With HSE06, we obtain for Ba5In4S7Te4 [Imm2, #44] a high-frequency dielectric constant of 5.71, an optical index n of 2.39, a birefringence of 0.195, a below-gap reflectance of 0.168 and a high-frequency polarizability α_∞ of 92.1 Å³ per formula unit.

Calculations on F12HI2K [I4/mcm, #140] with r²SCAN (remark: has imaginary modes) yield a high-frequency dielectric constant of 2.12, an optical index n of 1.46, a birefringence of 0.043, a below-gap reflectance of 0.035, a high-frequency polarizability α_∞ of 16.6 Å³ per formula unit and a highest infrared-active longitudinal optical mode frequency of 1414 cm⁻¹.

Calculations on Cu6La4MgS10 [P-1, #2] with HSE06 yield a high-frequency dielectric constant of 7.22, an optical index n of 2.69, a birefringence of 0.069, a below-gap reflectance of 0.209 and a high-frequency polarizability α_∞ of 65.6 Å³ per formula unit.

With HSE06, we obtain for Br3Hg2Te [P21/c, #14] a high-frequency dielectric constant of 5.62, an optical index n of 2.37, a birefringence of 0.344, a below-gap reflectance of 0.165 and a high-frequency polarizability α_∞ of 26.7 Å³ per formula unit.

Calculations on Cu4HfTe4 [I-42m, #121] with r2SCAN and r2SCAN+rVV10 yield a high-frequency dielectric constant of 9.80, a lattice contribution to the permittivity ε_latt of 0.62, an optical index n of 3.13, a birefringence of 0.032, a below-gap reflectance of 0.266 and a high-frequency polarizability α_∞ of 38.8 Å³ per formula unit.

Calculations on AlGaTe2 [P-6m2, #187] with HSE06 yield a high-frequency dielectric constant of 7.61, an optical index n of 2.76, a birefringence of 0.396, a below-gap reflectance of 0.219 and a high-frequency polarizability α_∞ of 20.2 Å³ per formula unit.

With r2SCAN and r2SCAN+rVV10, we obtain for Bi2Ca2Sr [P-3m1, #164] a high-frequency dielectric constant of 8.02, a lattice contribution to the permittivity ε_latt of 5.23, an optical index n of 2.83, a birefringence of 0.133, a below-gap reflectance of 0.229 and a high-frequency polarizability α_∞ of 31.4 Å³ per formula unit.

With HSE06, we obtain for dicesium trisulfide (Cs2S3) [Cmc21, #36] a high-frequency dielectric constant of 3.52, an optical index n of 1.88, a birefringence of 0.185, a below-gap reflectance of 0.093 and a high-frequency polarizability α_∞ of 18.2 Å³ per formula unit.

With HSE06, we obtain for CaGa2GeO6 [C2/c, #15] a high-frequency dielectric constant of 3.05, an optical index n of 1.75, a birefringence of 0.032, a below-gap reflectance of 0.074 and a high-frequency polarizability α_∞ of 12.6 Å³ per formula unit.

With HSE06, we obtain for FeCr(PO4)2 [P21/m] a high-frequency dielectric constant of 3.53, an optical index n of 1.88, a birefringence of 0.059, a below-gap reflectance of 0.093 and a high-frequency polarizability α_∞ of 14.5 Å³ per formula unit.

Calculations on As2Mg4O [I4/mmm, #139] with r²SCAN yield a high-frequency dielectric constant of 7.84, a lattice contribution to the permittivity ε_latt of 19.7, an optical index n of 2.80, a birefringence of 0.011, a below-gap reflectance of 0.224 and a high-frequency polarizability α_∞ of 19.1 Å³ per formula unit.

Calculations on AgPS2 [C2/c, #15] with HSE06 yield a high-frequency dielectric constant of 5.97, an optical index n of 2.44, a birefringence of 0.336, a below-gap reflectance of 0.176 and a high-frequency polarizability α_∞ of 13.3 Å³ per formula unit.

With HSE06, we obtain for F4MnN2 [C2/m, #12] a high-frequency dielectric constant of 2.30, an optical index n of 1.52, a birefringence of 0.236, a below-gap reflectance of 0.042 and a high-frequency polarizability α_∞ of 7.09 Å³ per formula unit.

Calculations on GeSe4Zn2 [I-4, #82] with r²SCAN yield a high-frequency dielectric constant of 7.18, a lattice contribution to the permittivity ε_latt of 3.02, an optical index n of 2.68, a birefringence of 0.016, a below-gap reflectance of 0.208 and a high-frequency polarizability α_∞ of 26.9 Å³ per formula unit.

Calculations on Ba3CaIrO6 [R-3c] with HSE06 yield a high-frequency dielectric constant of 4.36, an optical index n of 2.09, a birefringence of 0.045, a below-gap reflectance of 0.124 and a high-frequency polarizability α_∞ of 22.5 Å³ per formula unit.

Calculations on SrZr(PO4)2 [P-1] with HSE06 yield a high-frequency dielectric constant of 2.91, an optical index n of 1.71, a birefringence of 0.042, a below-gap reflectance of 0.068 and a high-frequency polarizability α_∞ of 14.5 Å³ per formula unit.